Computed values

crystal	symmetry	system	theory	remark	result
surface reaction SiH3Cl* → SiH3* + Cl* over Si-terminated CoSi2(111) with a preadsorbed ethylcyclopentadienyl density of 3.4 per nm²	-	lateral cell area: 1.49 nm²	RPBE//rev-vdW-DF2	not checked against measurements; the layer rearranges into a lower form than its reference; the surface itself rearranges; the layer has a lower arrangement that the search missed	reaction energy (each species adsorbed separately) -0.32 eV
OH-terminated α-cristobalite SiO2(101) with 4.9 single Si-OH groups per nm²	-	band of the O-H stretch of hydrogen-bonded OH bonded to Mo (one mode per cell) at the reacting site before the step O-MoCl3(OH)* + H2O → O-MoCl2(OH)2* + HCl (earlier: MoCl5 binds at O-H and loses Cl as HCl, then H2O replaces the grafted group's Cl with OH, releasing HCl), A_cell = 1.6 nm²	r²SCAN+rVV10	-	mean length of the stretching bonds 1.001 Å; Cartesian force constant between the bond's two atoms (along the bond) 32.3 eV/Å²; hydrogen-bond length from H to O 1.63 Å
gaseous Ta(NH2)5	-	name: pentaamidotantalum	binary-encounter-Bethe (BEB) theory on G0W0 levels//ωB97X-D3(BJ)	not checked against measurements	total electron-impact ionization cross section at 10 eV 0.475 Å²; total electron-impact ionization cross section at 12 eV 1.90 Å²; total electron-impact ionization cross section at 15 eV 4.38 Å²; total electron-impact ionization cross section at 20 eV 8.89 Å²; total electron-impact ionization cross section at 30 eV 14.8 Å²; total electron-impact ionization cross section at 50 eV 19.6 Å²
corundum (aluminium oxide)	-	(Y_Al–V_Al) defect complex, most stable configuration of each charge state	DD-r²SCAN	not checked against measurements	transition level above valence band (-1/-3) 2.93 eV; pressure coefficient of the transition level's height above the valence band (-1/-3) 13 meV/GPa; pressure coefficient of the transition level's depth below the conduction band (-1/-3) 37 meV/GPa
amorphous oxide of Ga and Zn in the atomic ratio 1:2	-	Zn atom (bonded to 4 O; 3.30 Å from the defect) at an O vacancy holding two H (charge +2; as one H on metal and a hydroxyl; the missing O was bonded to 1 Ga and 3 Zn; nearest metals Zn at 1.7 Å, Zn at 2.0 Å, Zn at 2.9 Å, Ga at 3.0 Å and Zn at 3.1 Å)	r2SCAN	not checked against measurements; a learned potential made the glass; includes a lasting rearrangement of the glass; without the cell's charged background, about 0.2 eV higher per unit of positive charge; with the core hole its sign may differ	initial-state Zn 1s binding-energy shift (relative to its element's mean in the defect-free film) -0.15 eV; initial-state Zn 1s binding-energy shift (relative to the same atom without the defect) 0.02 eV
GaN (hexagonal, P63mc) with 6.25% Sb occupancy on the N site (2.7×10²¹ cm⁻³)	-	periodic neutral impurities, r2SCAN lattice of the undoped host, spin-orbit coupling neglected	LAK on r²SCAN geometries	not checked against measurements	number of free carriers per dopant in the host's bands 0.00
[WO2(C7H4O3)(OH)2]2- (solvent: water)	-	octahedral, singlet, ligand bound by 1 carboxyl O and 1 phenolic O; ligand, in any protonation state: salicylate	B3LYP-D4/C-PCM with 12 explicit outer waters	-	mean bond length from W to the ligand's phenolic O 2.064 Å; mean bond length from W to the ligand's carboxyl O 2.185 Å; mean bond length from W to oxo 1.769 Å; mean bond length from W to hydroxide 1.974 Å; number of hydrogen bonds donated to the outer waters 2; number of hydrogen bonds accepted from the outer waters 9
amorphous indium gallium zinc oxide with an atomic ratio of In:Ga:Zn = 1:1:2	-	In atom (bonded to 6 O; 3.54 Å from the defect) at interstitial H (charge -1; as H on metal; nearest metals Zn at 1.6 Å, Zn at 1.9 Å, Ga at 2.5 Å, Zn at 2.6 Å and Ga at 3.0 Å)	LAK on r²SCAN geometries	such values missed their lab check, which had only other elements; a learned potential made the glass; usually not the lowest form at this charge	quadrupole coupling C_Q of ¹¹⁵In -153 MHz
Rh(CH2CHCH2)3* → Rh(CH2CHCH2)2* + CH2CHCH2* on Rh(100)	-	-	RPBE//rev-vdW-DF2	a bond is so stretched that an adsorbate may be little more than its pieces; the path may not begin at the reactant's pose; it probably has a faster way to split; the saddle is mainly another motion than the bond's breaking	activation barrier from the adsorbed reactant 0.10 eV
interstitial H near the interfaces of the ZrO2/SiO2/Si(001) structure	-	0.7 Å into a-SiO2 from interface 2 (first SiO2-ZrO2 interface), bonded to 1 O for q = +1, to 1 Zr for q = -1	HSE06	one site in one model; the H stays a proton, with its electrons on the stack's own atoms; its depth differs with its charge; this method missed its lab check	effective correlation energy U (charge 0) -3.95 eV
amorphous oxide of In and Zn in the atomic ratio 1:3	-	O atom (bonded to 4 Zn; 2.96 Å from the defect) at interstitial H (charge +1; as a hydroxyl; nearest metals Zn at 2.3 Å, Zn at 2.5 Å, In at 2.8 Å, In at 2.8 Å and In at 3.0 Å)	r2SCAN	such values missed their lab check; a learned potential made the glass; includes a lasting rearrangement of the glass	quadrupole coupling C_Q of ¹⁷O -2.66 MHz; field-gradient asymmetry η 0.71
hydroxylated anatase TiO2(001), with 4.7 terminal OH per nm²	-	C atom (in C4H12N2Ti; bonded to 3 H and N; one of 4 alike) of the adsorbed product of the step O-H* + O-Ti(NMe2)3* → (O)2Ti(NMe2)2* + HNMe2 (earlier: Ti(NMe2)4 binds at O-H and loses NMe2 as HNMe2), coverage 0.78 per nm²	HSE06 ΔSCF on r²SCAN+rVV10 geometries	not checked against measurements; the real surface's full reconstruction is left out; the product may have lower forms	core-level C 1s binding-energy shift (relative to C bonded to 3 H and N in gaseous Ti(NMe2)4, a mean over 8 such atoms) 0.17 eV
amorphous indium gallium zinc oxide with an atomic ratio of In:Ga:Zn = 3:1:1	-	In atom (bonded to 5 O at 2.07 to 2.29 Å), defect-free quenched configuration #8	r²SCAN with semicore states	such values missed their lab check, which had only other elements; a learned potential made the glass	quadrupole coupling C_Q of ¹¹⁵In -199 MHz
the aqueous cleavage of the Ti-O bond of Ti(OH)3-OTi(OH)3 (a cluster model of TiO2) by H3PO4	-	1 further explicit water, etchant at 1 mol/L, a path on which the metal first binds the new group	ωB97M-V/SMD//B3LYP-D4	this method missed its lab check; rough, as its top isn't a saddle; B3LYP-D4 and ωB97M-V disagree, so the saddle may be misplaced; the metal has fewer neighbors than in many solids, so may react far more easily than its film; the metal may hold too few waters; ωB97M-V's barriers on metals are below measured ones; forms with a further bridge, which can be much lower, were left out	gas-phase electronic part of the Gibbs energy barrier at 25 °C 84.7 kJ/mol; continuum solvation part of the Gibbs energy barrier at 25 °C -18.2 kJ/mol; zero-point part of the Gibbs energy barrier at 25 °C -12.1 kJ/mol; thermal enthalpy part of the Gibbs energy barrier at 25 °C 2.2 kJ/mol; entropic (-TΔS) part of the Gibbs energy barrier at 25 °C -8.1 kJ/mol
argutite (germanium oxide)	-	Ag_Ge, charge 0, spin 1/2, about D2h symmetry, nucleus: O with 2 Ge at 1.82 Å and 1 Ag at 2.05 Å, 2.05 Å from the atom with the most spin, mean of 2 alike	DD-PBE0 on HSE06 geometries	-	isotropic ¹⁷O hyperfine coupling a -115 MHz; axial ¹⁷O hyperfine coupling b (A∥ = a + 2b) -30.0 MHz; quadrupole coupling eQVzz/h of ¹⁷O 8.55 MHz; net spin on the atom (in its Voronoi cell) 0.176 electrons
(2×1)-O/W(110) with 1/2 ML of O at 3-fold sites	-	reaction H2S → SH* + H* (dissociative adsorption), lateral cell area of 1.13 nm²	r²SCAN+rVV10	-	H-S distance at the transition state (a bond that the reaction breaks) 1.42 Å; lower bound on the transition state's imaginary frequency 131 cm-1
Cl-terminated Ge(111) (one Cl per top Ge atom) with 4.8 Cl per nm² additionally adsorbed	-	reaction Cl(g) → Cl(surface), A = 1.25 nm² per surface cell	HSE06//r²SCAN+rVV10	r2SCAN+rVV10 missed its lab check on metals; a rebuilt layer, which a real surface needn't reach	mean reaction energy (from zero up to this coverage) -2.18 eV
gas-phase dissociative ionization e⁻ + Se(NH2)(NHtBu) → Se(NH2) + NHtBu⁺ (rearranged) + 2 e⁻	-	-	ωB97M-V//ωB97X-D3(BJ)	not checked against measurements	thermochemical threshold energy at 0 K 7.07 eV
SiH2I2 adsorbed on Si-terminated tetragonal MoSi2(112) precovered with 1.8 C6H6 per nm²	-	1.65 nm² cell	r²SCAN+rVV10//rev-vdW-DF2	the same calculation in rev-vdW-DF2 missed its lab check on clean surfaces	adsorption energy (negative if bound) -0.69 eV
HfO2	Pca21	C on O's site next to Si on Hf's site, charge +1, spin 1/2, on the O site with 4 Hf at a mean 2.18 Å, about C1 symmetry, nucleus: O with 3 Hf at 2.02 to 2.14 Å, 3.14 Å from the atom with the most spin	HSE06	the electron may be partly the host's own	net p spin on the atom (in its PAW sphere) 0.014 electrons
amorphous indium gallium zinc oxide with an atomic ratio of In:Ga:Zn = 1:3:6	-	Zn atom (bonded to 4 O; 3.32 Å from the defect) at an O vacancy holding one H (charge +1; as H on metal; the missing O was bonded to 1 Ga and 2 Zn; nearest metals Zn at 1.8 Å, Ga at 1.8 Å, Ga at 2.8 Å, Zn at 2.9 Å and Zn at 3.4 Å)	r2SCAN	such values missed their lab check; a learned potential made the glass	quadrupole coupling C_Q of ⁶⁷Zn 18.0 MHz; field-gradient asymmetry η 0.30
diamond cubic Si	Fd-3m	C on Si's site next to interstitial Co, in its lowest form at each charge	r2SCAN	the pair may not be bound	relaxation volume (charge +1, Fermi level at the valence band top) -20.8 Å³; relaxation volume (charge +1, Fermi level at the conduction band bottom) -23.6 Å³; slope of the formation energy with tensile biaxial strain in the (001) plane (charge +1, Fermi level at the valence band top, minimum over orientations) 150 meV/%; slope of the formation energy with tensile biaxial strain in the (001) plane (charge +1, Fermi level at the valence band top, maximum over orientations) 177 meV/%; slope of the formation energy with tensile strain under uniaxial stress along [110] (charge +1, Fermi level at the valence band top, minimum over orientations) 70 meV/%; slope of the formation energy with tensile strain under uniaxial stress along [110] (charge +1, Fermi level at the valence band top, maximum over orientations) 85 meV/%
disilicon dinitride oxide	No. 36	(P_Si–P_Si) defect complex, charge -1, spin 1/2, about C1 symmetry, nucleus: P with 1 O at 1.62 Å and 1 N at 1.73 Å, part of the defect and with the most spin	DD-PBE0 on HSE06 geometries	this charge is never the stable one; the isotropic part lacks core polarization	isotropic ³¹P hyperfine coupling a 237 MHz; axial ³¹P hyperfine coupling b (A∥ = a + 2b) 298 MHz
BaF2(111)	-	reaction Ba* + 2 F* + 2 Ga(NMe2)3(g) → Ba vacancy + Ba(NMe2)2(g) + 2 GaF(NMe2)2(g) at a top Ba atom (originally bonded to 7 F), 1.48 nm² cell	ωB97M-V//r²SCAN+rVV10	r2SCAN+rVV10 missed its lab check on which materials etch	overall reaction energy per atom removed 8.27 eV